{"compound": "Re + S dissociation channel of the isolated ReS molecule", "method": "CCSD(T)//ωB97X-D3(BJ)", "remark": "not checked against measurements; a ground state's spin is unsure", "bond dissociation energy at 0 K [eV]": 3.58}
{"compound": "a-InGaZnO (In:Ga:Zn = 1:1:2)", "system": "O atom (bonded to 2 In and 2 Zn at 1.97 to 2.22 Å), quenched structure 3, no defects", "method": "r2SCAN with semicore states", "remark": "such values missed their lab check; a learned potential made the glass", "quadrupole coupling C_Q of ¹⁷O [MHz]": 2.05}
{"compound": "AlSb", "space_group": "F-43m", "system": "Ge on Al's site, charge +1", "method": "GGA-PBEsol", "remark": "its small supercell probably lowers the symmetry", "distance from Ge to Sb (the 4 nearest Sb) [Å]": 2.68, "stretching force constant between Ge and Sb (the 4 nearest Sb) [eV/Å²]": 5.1}
{"compound": "wurtzite AlN containing 33.3 at.% erbium relative to total cations", "system": "zero stress, one Al32Er16N48 special quasirandom structure (SQS)", "method": "HSE06 on r2SCAN+rVV10 geometries", "remark": "this method missed its lab check; 4f levels left out", "calculated band gap (counting any defect levels) [eV]": 4.03}